Computed values

CH3N(CH)CHC(CH2)O* on NiSi(010) (Ni/Si termination, cell with b < a < c) by optB88-vdW//rev-vdW-DF2 (remark: the same calculation in rev-vdW-DF2 missed its lab check) → ΔE_form (ref. CH4(g), NH3(g), H2O(g), H2(g)) 4.16 eV
an O vacancy near the interface of amorphous La2O3 on amorphous HfO2, 2.3 Å into the amorphous La2O3 from interface 1, at a site bonded to 4 La, Fermi level at the VBM of amorphous La2O3, against O2 molecules by DFT (r2SCAN) (remark: one site in one model; includes a wider rearrangement of the stack; not checked against measurements) → defect formation energy E_f for q = +1 3.07 eV
CH3CH2CHC on the Al/Cu-terminated (101) facet of the θ phase of CuAl2 by optB88-vdW//rev-vdW-DF2 (remark: the same calculation in rev-vdW-DF2 missed its lab check) → reaction energy of formation from gaseous CH4 and gaseous H2 3.65 eV
interstitial O in a non-crystalline In-Ga-Zn mixed oxide (In:Ga:Zn = 2:1:2 by moles of metal), at a site where it rests at charge 0 as a peroxide ion, with O bonded to Zn at 2.10 Å, In at 2.20 Å, In at 2.23 Å, and O bonded to In at 2.30 Å, In at 2.41 Å, In at 2.44 Å, Fermi level at the conduction band minimum, against ½O2 by DD-PBE0 (remark: a learned potential made the glass; not checked against measurements, and a related check on crystals missed; one site in one model) → E^f (q = 0) 1.01 eV, E^f (q = -2) -1.55 eV
CH3CH2O on Ir(111) with 2.9 preadsorbed CH2CHCH2 per nm², 1.03 nm² cell by optB88-vdW//rev-vdW-DF2 (remark: the same calculation in rev-vdW-DF2 missed its lab check on clean surfaces; the layer rearranges into a higher form than its reference, and a lower one may exist) → formation energy relative to CH4(g), H2O(g) and H2(g) 1.56 eV, change in adsorption energy relative to the clean surface (positive = weaker binding) 0.16 eV
Ta(N(CH3)2)2 adsorbed on Al-terminated Al3Ta(110) precovered with 17.2 Al per nm², 1.4 nm² cell by rev-vdW-DF2 (remark: this method missed its lab check on clean surfaces) → ΔE_form (ref. Ta(s), CH4(g), NH3(g), H2(g)) 2.96 eV, change in adsorption energy relative to the clean surface (positive = weaker binding) 0.25 eV
V_Ge center in the near-interface region of SiO2-on-Si0.5Ge0.5(001) with Si0.5Ge0.5 strained in plane to Si, 2.1 Å into the Si0.5Ge0.5 from interface 1, at a site bonded to 2 Ge + 2 Si, Fermi level at the VBM of Si0.5Ge0.5, against Ge by HISS (remark: one site in one model; the defect moves or rebonds away from this site; includes a wider rearrangement of the stack; its rebonding leaves an atom further out short of a bond; not checked against measurements) → defect formation energy E_f for q = 0 2.03 eV
CHCHCHCHC adsorbed on the (110) facet of Mo5Si3 with Si as the terminating layer by r2SCAN+rVV10//rev-vdW-DF2 (remark: the same calculation in rev-vdW-DF2 missed its lab check) → reaction energy of formation from gaseous CH4 and gaseous H2 6.12 eV